Simulation summary

| formula | space group | method | remark | formation energy per atom [eV atom⁻¹] |
|---|---|---|---|---|
| Al₃PBi₂ | P4/mmm | LDA | doubtful: it includes the strain energy of another functional's geometry | 0.14 |
| GeCPb₆ | Cmm2 | LAK | doubtful: it includes the strain energy of another functional's geometry | 0.40 |